Calculated properties

compound & symmetry & system & method & lowest optical phonon at the zone centre (negative if imaginary) [cm⁻¹] \\
\hline
Ag3Pd & #221 & on the lattice of Ag3Cu & rev-vdW-DF2 & 130.7 \\
PbSiCSn & #156 & - & HISS & 30.51 \\
YRh2NiB & P4/mmm & +2% uniaxial strain along [100], other dimensions held & HSE06 & 97.18 \\
SrSnS3 & #167 & - & PBEsol & -78.14 \\